DFT results

compound & symmetry & case & method & remark & result \\
\hline
Fe$_5$Pt$_6$Mn & Cmmm, #65 & - & PBEsol & - & DOS within ~0.4 eV of E$_F$ 0.828 states/eV per atom; spin polarization near E$_F$ -18.61 %; maximum local spin moment 3.405 μB \\
Zr$_4$MoGa$_3$ & I4/mcm, #140 & 8 GPa & HSE06 & - & DOS within ~0.4 eV of E$_F$ 0.693 states/eV per atom \\
Mg$_3$HfTi$_2$Pd$_6$ & Cmmm, #65 & - & r2SCAN & - & DOS within ~0.4 eV of E$_F$ 0.746 states/eV per atom \\
InGa$_6$N$_4$As$_3$ & R3m, #160 & +1% equibiaxial strain in (0001), other strain components zero & PBEsol & - & DOS within ~0.4 eV of E$_F$ 0.119 states/eV per atom; elastic strain energy 2.300 meV per atom; mean in-plane normal stress in the tension-positive convention 2.166 GPa \\
Au$_3$InSb$_2$ & Cmcm, #63 & +2% axial strain in the [100] direction & SCAN & - & DOS within ~0.4 eV of E$_F$ 0.344 states/eV per atom; elastic strain energy 0.872 meV per atom; uniaxial stress (tension positive) 0.778 GPa \\
Fe4Co3PdB4 & Amm2 & +1.8% shear strain between [100] and [010] & BEEF-vdW & - & DOS within ~0.4 eV of E$_F$ 0.844 states/eV per atom; spin polarization near E$_F$ -37.02 %; maximum local spin moment 1.995 μB \\
Ca$_3$Mo$_2$O$_7$ & I4/mmm, #139 & lattice fixed to that of Ca$_3$Mn$_2$O$_7$ & TASK & - & DOS within ~0.4 eV of E$_F$ 0.311 states/eV per atom \\
MgScCuZn & P4/nmm, #129 & - & SCAN+rVV10 & - & DOS within ~0.4 eV of E$_F$ 0.425 states/eV per atom \\
AgCu2GaS4 & Pmn21 & - & TPSS & - & DOS within ~0.4 eV of E$_F$ 0.669 states/eV per atom \\
Nb$_2$RuAl$_3$ & P6$_3$/mmc, #194 & - & mBEEF & - & DOS within ~0.4 eV of E$_F$ 0.626 states/eV per atom \\
Fe$_2$Ga$_2$S$_5$ & P6$_3$/mmc, #194 & - & rev-vdW-DF2 & - & DOS within ~0.4 eV of E$_F$ 0.421 states/eV per atom \\
TiHf$_2$NbO$_8$ & Cm, #8 & +2.4% strain along [001], no Poisson relaxation & r2SCAN & doubtful: the average over energy may be far from the value at the Fermi level itself, and can even change the other way & DOS within ~0.4 eV of E$_F$ 0.536 states/eV per atom \\